According to r2SCAN, fergusonite NbLaO4 has a shortest Nb–neighbor distance in the first coordination shell of 1.851 angstrom and a first-shell Nb bond distance (max.) of 1.908 angstrom.